Simulation summary

Ba2LaRuO6 (R-3), +2% uniaxial strain along [0001], other dimensions held / DFT-HSE06 (remark: not the ground state; without LO-TO splitting) / highest Γ-point phonon frequency 745 cm-1
Ti2AgAl3 (P3m1) / PET-OMat-S (machine-learned potential) / formation enthalpy -0.11 eV atom⁻¹
lanthanum iridium antimonide LaIrSb (#109) / HISS / DOS within ~0.2 eV of EF 0.318 states/eV per atom
Mg2LaYPd2Si4 (#21) / PET-OMAD-S (machine-learned potential) / average volume per atom 18.2 Å³/atom
InAl5As4P2 (#156) / DFT-r2SCAN / average volume per atom 22.9 Å³/atom
β-SrGeP2O8, uniaxial strain ε = -0.5% along [010] / mBEEF / calculated Eg 5.29 eV
AlB3N4 (#215), P = 8 GPa / DD-RSH-CAM / calculated direct band gap 5.852 eV
ordered In0.5Ga0.5As0.5P0.5 (#115), uniaxial strain ε = -1.5% along [001] / GFN1-xTB (tight binding) (remark: without LO-TO splitting) / highest Γ-point phonon frequency 350 cm-1
Mg2Pb2SnS5 (R3m), +2.4% uniaxial strain along [0001] / DFT-HSE06 / calculated Eg 0.62 eV
CsGaAsH (#156) / M06 / calculated direct band gap 2.174 eV
ordered Hg0.2Cd0.8Se0.2Te0.8 (#160), -0.75% isotropic strain within the (0001) plane / DFT-r2SCAN / calculated direct band gap 0.379 eV
Nb-Ru-Al compound Nb3Ru4Al (#139) / DFT-HSE06 (remark: without LO-TO splitting) / highest Γ-point phonon frequency 339 cm-1
copper gold indium telluride CuAuIn2Te4 (#82) / DFT-r2SCAN / highest Gamma-point phonon wavenumber of the calculated cell 171.1 cm-1 / excess enthalpy over a mechanical mixture of I-42d AuInTe2 and I-42d CuInTe2 1.010 meV/atom
delafossite silver aluminium oxide (#166), uniaxial strain ε = -0.75% along [1-100] / PET-OMAD-S (machine-learned potential) / strain energy 0.550 meV/atom / σ (uniaxial, tension positive) -2.094 GPa
MgSc2Zr (P4/mmm) / DFT-HSE06 / formation enthalpy -0.06 eV atom⁻¹
indium gallium phosphide InGa2P3 (#44) / DFT-HSE06 / calculated direct band gap 2.170 eV
Li-Ti-Rh-Pb compound LiTiRhPb (#216), P = 5 GPa / PET-OMAD-S (machine-learned potential) / average volume per atom 15.2 Å³/atom
potassium gallium selenide KGaSe2 (#122) / PET-MAD-S 1.6 (machine-learned potential) / bulk elastic modulus 28 GPa
RuNO2F6 (#65) / HSE06+D3(BJ) (remark: without LO-TO splitting) / highest Γ-point phonon frequency 2524 cm-1
Be3CdSe2Te2 (C2) / DFT-PBEsol / average volume per atom 21.8 Å³/atom
SnGe5C2 (Cmm2) / OFR2 / DOS within ~0.2 eV of EF 0.141 states/eV per atom
ordered Mg0.5Cd0.5O (#160) / DFT-HSE06 / calculated direct band gap 2.173 eV
gallium scandium indium nitride GaScInN3 (#44) / DFT-r2SCAN / mh* (harmonic average over directions) 0.480 m₀
Zr-Ti-Ag compound ZrTiAg (#107), uniaxial strain ε = -2% along [100] / DFT-HSE06 / calculated Eg 0.00 eV